| compound | space group | case | theory | remark | result |
|---|---|---|---|---|---|
| melt-quenched amorphous InGaZnO4 (quench rate 270 K/ps) | - | O atom (of those within 4 Å) whose 1s level changes most at an O vacancy (charge +2) | HSE06 ΔSCF on r²SCAN geometries | not checked against measurements; a learned potential made the glass; some sites aren't minima in HSE06; some sites include a lasting rearrangement of the glass | dispersion (1 s.d.) of oxygen 1s core-level shifts among 32 sites 0.59 eV |
| reaction RuO(dmbd)* → Ru(dmbd)* + O* on Ru(10-15) | - | dmbd: 2,3-dimethylbutadiene | rev-vdW-DF2 | the barrier may be too low, as DFT didn't follow the whole path | length of the breaking Ru-O bond in the transition state 2.44 Å; magnitude of the TS imaginary frequency with the slab atoms held fixed 136 cm^-1; Bader charge on the adsorbate in the transition state (net) -0.89 e; ZPE correction to the forward barrier 0.01 eV |
| monoclinic hafnium dioxide | P21/c | Pd incorporated on the Hf sublattice, total magnetic moment 2 μB for q = +2 and 1 μB for q = +1 | DD-r²SCAN | the host also self-traps holes; such barriers missed their lab check, and real ones can be far lower | classical barrier to hole trapping by the defect in charge state +1, from configuration-coordinate curves 0.02 eV; Marcus-theory energy barrier to hole capture, initial charge +1 0.02 eV |
| 4H-SiC (P63mc) with Ga on 2.08% of the C sites (1.0×10²¹ cm⁻³) | - | periodic array of neutral dopants, site beside 4 Si (hexagonal), at the undoped r2SCAN lattice, site symmetry 3m, no spin-orbit coupling | LAK on r²SCAN geometries | not checked against measurements; another form is close in energy, and other methods may prefer it | doping-induced conduction band edge shift (aligned at the host cores) -0.008 eV; Bloch character retained by the conduction band edge 97 %; fraction of the conduction band edge state on gallium 2.4 %; conduction band edge spin splitting (minority minus majority) 0.010 eV |
| 4H-SiC(0001), with one OH on each top Si atom | - | reaction O-H* + Hf(NMe2)4 → O-Hf(NMe2)3* + HNMe2 (first ligand exchange), cell cross-section 0.98 nm² parallel to the surface | RPBE//r²SCAN+rVV10 | not checked against measurements; on the hexagonally stacked one of this polytype's two terraces | pre-reaction adsorption energy, negative when bound 1.42 eV; energy change from the separated reactants to the separated products, at the energetically preferred site found 0.01 eV |
| reaction Ir(MeCp)(chd)* + H* → Ir(chd)* + MeCpH* on Ir(111) | - | MeCpH: 1-methylcyclopentadiene, chd: 1,3-cyclohexadiene | harmonic transition-state theory on r²SCAN+rVV10//rev-vdW-DF2 | the same calculation in rev-vdW-DF2 missed its lab check on barriers; only an estimate, as no saddle converged | log10 of the forward rate constant in s⁻¹ at 200 °C, per site at unit coverages 2.2; log10 of the forward rate constant in s⁻¹ at 300 °C, per site at unit coverages 4.0; log10 of the forward rate constant in s⁻¹ at 400 °C, per site at unit coverages 5.3; common logarithm of the rate constant of the back reaction in s⁻¹ per site, at 300 °C and unit coverages -18.5 |
| hydroxylated (101) face of α-cristobalite (SiO2) bearing 4.9 Q³ silanols per nm² | - | etch step (*O)3Sn(OH) + HF(g) → (*O)3SnF + H2O(g) (HF replacing OH; Sn in place of the reacting Si atom), computational cell spanning 1.63 nm² in the surface plane | HSE06-D3(BJ)//r²SCAN+rVV10 with a ωB97M-V cluster correction | r2SCAN+rVV10 missed its lab check on barriers; a higher saddle may lie on the way; the saddle covers only a later part of the step | Ea from the start of the path 0.26 eV; ΔETS vs. isolated reactants -0.70 eV; overall barrier height (greatest energy of any state above any preceding one, desorption steps included) 0.85 eV |
| gaseous IrFCl3⁺ | - | singlet, cation of: trichlorofluoroiridium | ωB97M-V//ωB97X-D3(BJ) | - | ΔE_elec(triplet − singlet) 0.31 eV |